* Lu4O3S3 (Pm): r2SCAN meta-GGA (remark: doubtful: it includes the strain energy of another functional's geometry) formation energy -3.03 eV per atom
* TiHfN (Cmmm): DFT (PBEsol) density of states within about 0.2 eV of the Fermi level 0.450 states/eV per atom